Calculated properties

We ran r2SCAN+rVV10 on the (110) surface of WCr8 [I4/mmm] (18.2 Å film) and found that its density of states within about 0.2 eV of the Fermi level is 0.752 states/eV per atom.
When a (110) film of Sr₂Ir (≈8-Å-thick layer) is calculated with HISS, the density of states within about 0.2 eV of the Fermi level is 0.631 states/eV per atom.
We ran DFT-HSE06 on trigonal RuNi(11-20) [P3m1] (d_slab = 6.6 Å) and found that its density of states within about 0.2 eV of the Fermi level is 0.794 states/eV per atom.
When orthorhombic ordered Sb₂Se₁.₅Te₁.₅(100) [Immm] (d_slab = 8.5 Å) is calculated with HSEsol (remark: doubtful), the density of states within about 0.2 eV of the Fermi level is 0.290 states/eV per atom.
When rhombohedral InGa₄As₂Sb₃ [R3m] is calculated with DFT-r2SCAN, the density of states within about 0.2 eV of the Fermi level is 0.023 states/eV per atom.
We ran r2SCAN+SOC on orthorhombic Zr₂InN(001) [Cmcm] (d_slab = 4.6 Å) and found that its density of states within about 0.2 eV of the Fermi level is 0.539 states/eV per atom.
When the (100) surface of Pt2AuGa2 [P4/mbm] (3.7 Å film) is calculated with r2SCAN+D3(BJ)-ATM, the density of states within about 0.2 eV of the Fermi level is 0.409 states/eV per atom.
When Fe3Ga2 [R-3m] is calculated with DFT-r2SCAN, the density of states within about 0.2 eV of the Fermi level is 0.586 states/eV per atom, the spin polarisation near the Fermi level is -50.88 % and the largest spin moment on one atom is 2.572 μB.
We ran DFT-PBEsol on orthorhombic LaFe₂C₂(010) [Fddd] (d_slab = 8.5 Å) and found that its density of states within about 0.2 eV of the Fermi level is 0.529 states/eV per atom.
When tetragonal BaPtSi₃(100) [I4mm] (d_slab = 4.4 Å) is calculated with DFT-r2SCAN, the density of states within about 0.2 eV of the Fermi level is 0.508 states/eV per atom.
We ran HSE03 on orthorhombic Ag₃SiTe₄(110) [Pmn2₁] (d_slab = 11.3 Å) and found that its density of states within about 0.2 eV of the Fermi level is 0.486 states/eV per atom.
We ran DFT (LDA) on a (110) film of Ti₃Co₂Cu (≈8 Å thick, Co → Ir substitution at the outermost Co sites) and found that its density of states within about 0.2 eV of the Fermi level is 1.064 states/eV per atom and its largest spin moment on one atom is 0.008 μB.